Computed values

Crystal, Symmetry, Case, Functional, Remark, Result
N on O's site in amorphous In-Ga-Zn oxide (In:Ga:Zn = 4:2:3), -, "at an O site originally bonded to In at 2.07 Å, In at 2.10 Å, In at 2.17 Å", DD-PBE0, "a learned potential made the glass; not checked against measurements, and a related check on crystals missed; one site in one model", transition level below conduction band (+1/-1) 0.82 eV; transition level above valence band (+1/-1) 2.24 eV
Al in place of Hf at the 180° domain wall on (010) in polar orthorhombic (Pca21) HfO2, -, "with the tetragonal pattern reversed and the polar layers in register, which is locally Pbca, at -2% biaxial strain across the polar axis, charge -1, defect at (0, 0, 0) of the non-polar parent's cell, one defect per 52 Å² of wall, wall moving with oxygen crossing the cation plane", r2SCAN+rVV10, not checked against measurements, barrier for the same area of wall without the defect 0.739 eV
bare TiN(100), -, "reaction [C6H6N]* + MoCl5 → Cl* + [C6H6N]MoCl4 at a full inhibitor layer of aniline (bound by aniline → C6H6N* + ½ H2; 4.5 per nm²), 1.78 nm² cell", optB88-vdW//r2SCAN+rVV10, not checked against measurements; in the adsorbed product the ligand only bridges to the surface; other bonds change too, reaction energy (from the separated reactants to the adsorbed products) -1.04 eV
a-InGaZnO4 (cooling rate 3 K/ps), -, "O atom (bonded to 1 In, 1 Ga and 2 Zn; 3.50 Å from the defect) at interstitial H (charge +1; as a hydroxyl; nearest metals Zn at 2.4 Å, Zn at 2.5 Å, In at 2.6 Å, Ga at 2.9 Å and In at 3.0 Å)", LAK on r2SCAN geometries, such values missed their lab check; a learned potential made the glass; includes a lasting rearrangement of the glass, quadrupole coupling C_Q of ¹⁷O 3.89 MHz
gaseous Al(SiCl3)Cl2⁻, -, "doublet, anion of: dichloro(trichlorosilyl)aluminium", ωB97X-D3(BJ), -, zero-point energy 0.240 eV; lowest harmonic wavenumber 21 cm-1; highest harmonic wavenumber 554 cm-1
polar orthorhombic ZrO2 (space group Pca2_1) with 3.12% of the cations replaced by Zn and 3.12% by W, -, "zero stress, single Zr30ZnWO64 SQS, single domain, axis 1 ∥ long axis, axis 3 ∥ P (fluorite reference)", HSE06 hybrid DFT, not checked against measurements, elastic constant C11 290 GPa; elastic constant C22 380 GPa; elastic constant C33 378 GPa; elastic constant C23 120 GPa; elastic constant C13 77 GPa; elastic constant C12 107 GPa
"In-Ga-Zn oxide (amorphous, 3:1:1 metal atomic ratio)", -, "Ga atom (bonded to 5 O; 3.61 Å from the defect) at an O vacancy holding one H (charge +1; as H on metal; the missing O was bonded to 3 In; nearest metals In at 2.1 Å, In at 2.1 Å, In at 2.1 Å, Ga at 3.5 Å and In at 3.8 Å)", r2SCAN meta-GGA, such values missed their lab check; a learned potential made the glass, quadrupole coupling C_Q of ⁷¹Ga -13.9 MHz; field-gradient asymmetry η 0.71
"adsorbed Al(CH3) on Al3Sc(111) (mixed Al/Sc termination, C precoverage 9.5 nm⁻²)", -, A = 1.16 nm², rev-vdW-DF2, "the surface itself rearranges; the layer rearranges into a higher form than its reference, and a lower one may exist; the layer has a lower arrangement that the search missed; may include a further rebuilding of the surface", shortest bond from adsorbate Al to surface Al 2.65 Å; Al-C bond length within the adsorbate 1.96 Å; C-H bond length within the adsorbate 1.10 Å
Ca-substituted ZnO in the rocksalt structure (Ca cation-site fraction 25%), -, "fully relaxed, single Zn36Ca12O48 SQS", r2SCAN meta-GGA, the same calculation in r2SCAN+rVV10 missed its lab check, energy relative to the wurtzite phase 94.4 meV per formula unit
SrRuO3(001)/wz-AlN(0001)/SrRuO3(001) heterostructure in short circuit with SrO electrode termination at both interfaces, -, "monodomain film of 8 cation layers, SrRuO3 in the cubic perovskite structure strained to match it, abrupt interfaces", RPBE on r2SCAN+rVV10 geometries, "the same calculation in HSE06 missed its lab check; an electrode reconstructed; carriers spilled into the film in r2SCAN+rVV10, so barriers and fields reflect a pinned band edge, not the interface", electron barrier (interface that the polarization points away from) 4.49 eV; electron barrier (interface that the polarization points toward) -0.10 eV; hole barrier (interface that the polarization points away from) -0.35 eV; hole barrier (interface that the polarization points toward) 4.24 eV
bare (110) face of GaAs, -, "Mo atom (in ClMoO2; bonded to 2 O and Cl, and to As of the surface) of the adsorbed product of the step MoO2Cl2 → MoO2Cl* + Cl*, areal coverage of 0.74 per square nanometer", PBEsol ΔSCF on r2SCAN+rVV10 geometries, "its lab check passed, but had no case like this; its calibration, in a metal, may not carry over; the product may have lower forms; less sure, as electrons probably drifted into a level that the hole pulls down; functionals disagree widely; less sure for a transition metal in a compound", "core-level Mo 3d5/2 binding energy (from the vacuum level of the adsorbate-free surface, calibrated to one measured line) 235.30 eV"
the reaction Ru(PhEt)(chd)* → Ru(cyclo[C(CHCH3)CHCHCHCHCH])(chd)* + H* on Ru(0001), -, "PhEt: ethylbenzene, chd: 1,3-cyclohexadiene", rev-vdW-DF2, this method puts whole depositions too far uphill, reaction energy (each species adsorbed separately) -2.66 eV
an adlayer of Cp on Si-terminated tetragonal MoSi2(112), -, 1.24 nm² cell, rev-vdW-DF2, not checked against measurements, "mean formation energy per adsorbate (0.8 per nm², against CH4(g) and H2(g)) 4.96 eV; mean formation energy per adsorbate (1.6 per nm², against CH4(g) and H2(g)) 5.06 eV; mean formation energy per adsorbate (2.4 per nm², against CH4(g) and H2(g)) 5.11 eV; mean formation energy per adsorbate (3.2 per nm², against CH4(g) and H2(g)) 5.11 eV; mean formation energy per adsorbate (4.0 per nm², against CH4(g) and H2(g)) 5.24 eV; mean formation energy per adsorbate (4.8 per nm², against CH4(g) and H2(g)) 5.49 eV"
a (001) superlattice of rutile TiO2 and SiO2, -, "3 and 1 cation planes in turn, stress-free, space group Amm2, the ideal rutile cell's axes a ≤ b, single domain at 0 K and fixed strain", DFT-LDA, "the same calculation in r2SCAN+rVV10 missed its lab check; the cell is polar, so this may be a frozen ferroelectric's response; undoped rutile TiO2 comes out much too soft", mean static permittivity 55.3; static permittivity normal to the layers 85.2; static permittivity along a 40.3; static permittivity along b 40.3; static permittivity along c 85.2
organosilicate glass (SiCOH) with one methyl group to each Si (modelled as Si22C22O33H66), -, "reaction Si-O + HBr → Si-Br + H-O of one molecule with one Si-O bond, at one 1.64 Å bond picked for a low transition state, with the attacked Si bonded to O at 1.62, O at 1.64, O at 1.65 and C at 1.84 Å, and the leaving O to 2 Si at an angle of 127° to the bond", rev-vdW-DF2 on r2SCAN+rVV10 geometries, the same calculation in r2SCAN+rVV10 missed its lab check on reaction energies; the glass is a bond-switching model, "reaction energy (from the free gas and the empty glass, negative if favourable) 0.14 eV"
free pair of neutral krypton and antimony atoms, -, "lowest state found, referenced to the free atoms", scalar-relativistic CCSD(T), not checked against measurements, interaction energy (2.6 Å apart) 1.742 eV; interaction energy (2.8 Å apart) 0.996 eV; interaction energy (3 Å apart) 0.558 eV; interaction energy (3.25 Å apart) 0.259 eV; interaction energy (3.5 Å apart) 0.110 eV; interaction energy (3.75 Å apart) 0.038 eV
gas-phase reaction Ru(C2H5)Cp(CO) + Si(OH)(CH3)(OSiH3)2 → RuH(OSi(CH3)(OSiH3)2)(C2H5)Cp(CO), -, second reactant: a molecular model of a silanol beside a methyl; surface modeled: a low-k organosilicate, PW6B95-D3(BJ)//ωB97X-D3(BJ), not checked against measurements, "activation enthalpy at 298 K (from separated reactants, singlet path) 77.8 kJ/mol"
Ni(iPr-amd)2 adsorbed on Al/Ni-terminated NiAl(110) precovered with 2.4 CH3 per nm², -, "1.64 nm² cell, iPr-amd: N,N'-diisopropylacetamidinate", rev-vdW-DF2, -, shortest bond from adsorbate N to surface Al 2.11 Å; longest C-C bond length within the adsorbate 1.53 Å; longest Ni-N bond length within the adsorbate 2.03 Å; longest C-N bond length within the adsorbate 1.52 Å
alpha-quartz silicon(IV) oxide, "P3_221, No. 154", "B_Si–Al_Si center, charge -1, spin 1/2, about C1 symmetry, nucleus: Si with 4 O at 1.60 to 1.62 Å, 3.61 Å from the atom with the most spin", HSE06 hybrid DFT, "HSE06, which gave the structure, may spread the hole too far; the isotropic part lacks core polarization", principal ²⁹Si hyperfine value (smallest in size) 0.39 MHz; principal ²⁹Si hyperfine value (middle in size) 2.19 MHz; principal ²⁹Si hyperfine value (largest in size) 2.49 MHz
"In-Ga-Zn oxide (amorphous, 1:1:4 metal atomic ratio)", -, "O atom (bonded to 2 Ga and 1 Zn; 2.48 Å from the defect) at interstitial H (charge -1; as H on metal; nearest metals Ga at 1.5 Å, Ga at 2.3 Å, Zn at 2.5 Å, Zn at 3.0 Å and Ga at 3.1 Å)", r2SCAN meta-GGA, such values missed their lab check; a learned potential made the glass; usually not the lowest form at this charge, quadrupole coupling C_Q of ¹⁷O 6.15 MHz; field-gradient asymmetry η 0.24
"polar orthorhombic (Pca21) HfO2 with Zr on 75% of the cation sites, with the dopants filling adjacent cation planes in turn, normal to the polar phase's b axis", -, "stress-free, Zr24Hf8O64 cell, single domain, axis 1 the long one and 3 along the polarization as counted from fluorite", DFT-LDA, not checked against measurements, piezoelectric constant e33 -1.71 C/m²; piezoelectric constant e31 -1.23 C/m²; piezoelectric constant e32 -1.62 C/m²; piezoelectric constant e15 -0.18 C/m²; piezoelectric constant e24 0.76 C/m²
"In-Ga-Zn oxide (amorphous, 3:1:2 metal atomic ratio)", -, "O atom (of a hydroxyl; neighbours Zn at 2.00 Å (which has 4 O), In at 2.21 Å (5 O), In at 2.27 Å (6 O); H at 0.971 Å; 0.97 Å from the defect) at interstitial H (charge +1; as a hydroxyl; nearest metals Zn at 2.2 Å, Ga at 2.5 Å, In at 2.6 Å, In at 2.9 Å and In at 2.9 Å)", r2SCAN meta-GGA, "not checked against measurements; a learned potential made the glass; without the cell's charged background, about 0.2 eV higher per unit of positive charge; with the core hole its sign may differ", initial-state O 1s binding-energy shift (relative to its element's mean in the defect-free film) 0.88 eV; initial-state O 1s binding-energy shift (relative to the same atom without the defect) 1.26 eV
dissociation of SiCl2Br2 into SiCl2Br and Br in the gas phase, -, -, ωB97M-V//ωB97X-D3(BJ), not checked against measurements, bond dissociation energy at 0 K 3.85 eV
reactant complex for gas-phase abstraction from RhCl3 by CH3 to give RhCl2 and CH3Cl, -, in the doublet electronic state, PBE0-D3(BJ)//ωB97X-D3(BJ), not checked against measurements; a ground state's spin is unsure, enthalpy at 298 K relative to the separated reactants -220.2 kJ/mol
clean amorphous Al2O3 surface, -, "reaction Al(HCOO)3* + 3 H* (on O) → Al vacancy holding 3 H + Al(HCOO)3(g) at a top Al atom (originally bonded to 3 O), cell area 1.11 nm²", HSE06-D3(BJ)//r2SCAN+rVV10, not checked against measurements; one patch of a glass that a learned potential made, desorption energy of the etch product 4.10 eV
a parallel bilayer of WSe2 sliding from AbA BcB to AbA CaC stacking, -, "at -4% biaxial strain, sites lettered from the bottom, anions in capitals", DFT-LDA, not checked against measurements; the LDA lacks long-range dispersion, interlayer binding energy 12.06 meV/Å²
"Ge(110), with one H on each top Ge atom", -, "etch step (*Ge)(*GeH)2GeH + HCl(g) → (*Ge)(*GeH)2GeCl + H2(g) (HCl replacing H), 1.36 nm² cell", RPBE//r2SCAN+rVV10, r2SCAN+rVV10 missed its lab check on barriers, activation barrier (from the adsorbed state) 1.44 eV; transition-state energy (relative to the separated reactants) 1.47 eV
TiN(100) (bare) versus OH-terminated a-Al2O3 at 7.2 per nm², -, "initial uptake of Mo(C6H6)2 after the inhibitor acetic acid (100 Pa; a layer with a one-molecule gap in each cell wherever it stays), p_precursor = 10 Pa", transition-state theory on optB88-vdW//r2SCAN+rVV10 (no better than guessing on published processes), "r2SCAN+rVV10 missed its lab check on sticking probabilities; first steps on ideal surfaces, not a film's selectivity; one patch of a glass that a learned potential made; the limits are for a further step that takes 1 s or no time; the slab has a lower form; this approach missed its lab check on selectivity; uptake on Al2O3 is rough; uptake on TiN(100) is rough", lower limit of log10 of the uptake rate on TiN(100) over that on Al2O3 (150 °C) -9.5; upper limit of log10 of the uptake rate on TiN(100) over that on Al2O3 (150 °C) 21.9
"H-containing amorphous SiBCN (8 at.% H, simulated as Si28B24N54C8H10)", -, "reaction Si-N + NH3 → Si-NH2 + H-N of one molecule with one Si-N bond, single representative site, d(Si–N) = 1.67 Å, attacked Si coordination: 3 N + 1 C, leaving N coordination: 3 Si, ∠Si–N–Si = 124° and 140° to the breaking bond", r2SCAN+rVV10, this method missed its lab check on reaction energies; the glass is a bond-switching model; other bonds change too; this glass's gap and easiest reactions may be those of defects; the attacked bond doesn't fully break, "free energy of reaction (each gas at 1 bar, 25 °C) 3.33 eV; free energy of reaction (each gas at 1 bar, 400 °C) 4.02 eV; free energy of reaction (each gas at 1 bar, 900 °C) 4.90 eV"
Rh (elemental rhodium), "Fm-3m, No. 225", Ga substituting for Rh at an intrinsic stacking fault (ISF) on (111), RPBE on r2SCAN geometries, not checked against measurements, "segregation energy (on the site nearest the fault plane, negative if bound) -0.119 eV"
gaseous FeCl2(CO)2, -, name: dicarbonyldichloroiron, r2SCAN-D4//ωB97X-D3(BJ), not checked against measurements; a ground state's spin is unsure, adiabatic ionization energy 8.80 eV
"Pca21-phase Hf0.5Zr0.5O2 with scandium on 6.25% of its cation sites, 1.56% of its O sites vacant to compensate and a further 1.56% vacant without compensation", -, "zero stress, single Hf15Zr15Sc2O62 SQS, single domain, axis 1 ∥ long axis, axis 3 ∥ P (fluorite reference)", DFT-LDA, not checked against measurements, elastic constant C44 84 GPa; elastic constant C55 88 GPa; elastic constant C66 124 GPa